First-principles data

calcium tungstate (112) [I4<sub>1</sub>/a]/silicon(111) [Fd-3m] junction, fit 2 by r2SCAN+rVV10 → shortest interatomic distance across the interface 1.75 Å
tungsten diselenide (0001) [P6<sub>3</sub>/mmc]/zirconium trisulfide (001) [P2<sub>1</sub>/m] junction by r2SCAN+rVV10 → work of separation 0.304 J/m2, shortest interatomic distance across the interface 3.49 Å, interface dipole (ID) -0.0232 eV
Ti5Si3 on Si(110) by r²SCAN → γ<sub>int</sub> 0.701 J/m2
I4/mmm Y2BiO2(001) on R-3c CaCO3(10-14) by r2SCAN+rVV10 (remark: this method failed a lab check: work of separation) → work of separation 0.761 J/m2
Zn<sub>3</sub>Mo<sub>2</sub>O<sub>9</sub>(001) [P2<sub>1</sub>/m]/germanium(111) [Fd-3m] junction by r2SCAN+rVV10 → work of separation 1.24 J/m2, shortest interatomic distance across the interface 1.85 Å, interface dipole (ID) -0.295 eV
silver(111) [Fm-3m]/Nb<sub>3</sub>Si(110) [P4<sub>2</sub>/n] junction by r2SCAN+rVV10 → work of separation 3.14 J/m2, shortest interatomic distance across the interface 2.81 Å, work function difference (film minus the substrate) -0.0875 eV
InHf3N2 (space group P63/mmc) by r²SCAN → ΔE<sub>f</sub> -1.4 eV/atom
LaMg<sub>2</sub>(110) [Fd-3m]/PtCoO<sub>2</sub>(01-12) [R-3m] junction by r2SCAN+rVV10 → work of separation 3.17 J/m2, shortest interatomic distance across the interface 2.00 Å, work function difference (film minus the substrate) -1.88 eV
lithium niobite (0001) [P6<sub>3</sub>/mmc]/ruthenium diantimonide (010) [Pnnm] heterointerface by r2SCAN+rVV10 with HSE06 band edges → hole barrier from the film into the substrate 0.489 eV, electron barrier from the substrate into the film 2.33 eV
Cu(111) on CdF2(110) (fluorite structure) by r2SCAN+rVV10 (remark: this method failed a lab check: a work of adhesion's change between two substrates) → work of separation 1.07 J/m2, metal–substrate work of adhesion W<sub>a</sub> (not exceeding 2σ_metal) 1.07 J/m2, contact angle 115 degrees
silica(001) [I-42d]/praseodymium oxysulfide (0001) [P-3m1] heterointerface by r2SCAN+rVV10 with HSE06 band edges (remark: 4f levels left out) → hole barrier from the film into the substrate -3.14 eV, electron barrier from the substrate into the film 0.807 eV
LuNiAl(21-31) surface (space group P-62m, #189), non-spin-polarized by r²SCAN → surface energy per unit area 1.7 J/m2